DFT results

Formula & Space group & Case & Theory & Remark & Result & experiment \\
\hline
BaPbSn$_{2}$O$_{6}$ & Pmm2 & biaxial ε$_{∥}$ = -1.5%, (010) plane & HSE06@PBE & - & calculated smallest direct gap 3.676 eV & - \\
SrCaIrGaO$_{6}$ & Cm & +1% axial strain in the [001] direction & DFT-r2SCAN & doubtful: two programs disagree under PBEsol & density of states within about 0.2 eV of the Fermi level 0.350 states/eV per atom; spin polarisation near the Fermi level -97.59 % & - \\
NaSrHgBi & F-43m & - & DFT-r2SCAN & - & hole mass (harmonic mean over directions) 0.272 m_e & - \\
cubic perovskite KNiF$_{3}$ & - & biaxial ε$_{∥}$ = +1.5%, (001) plane & DFT-PBEsol & - & largest spin moment on one atom 1.511 μB; energy relative to the unstrained cell 2.553 meV/atom; mean in-plane stress, positive in tension 2.595 GPa & unstrained KNiF3 (perovskite, Pm-3m): ordered moment 1.9 μB (for Ni, neutron diffraction) \\
MgPtGa & P-6m2 & - & WC & doubtful: it includes the strain energy of another functional's geometry & energy relative to the I4mm structure -28.09 meV/atom & - \\
RaBi2O6 & P-31m & - & DFT-HSE06 & - & energy of formation -1.33 eV/atom & - \\
LiNCO & Pm & - & r2SCAN50 & - & calculated smallest direct gap 8.839 eV; median energy of the optical transitions 11.63 eV & - \\
TiHfCN & P4/mmm & - & DFT-r2SCAN & - & density of states within about 0.2 eV of the Fermi level 0.275 states/eV per atom; mean Fermi velocity 7.152 10⁵ m/s & - \\